Computed values

At the WC+SOC level, Ba2CdH6 in P-3m1 shows an electron effective mass m* of 0.35 m_e.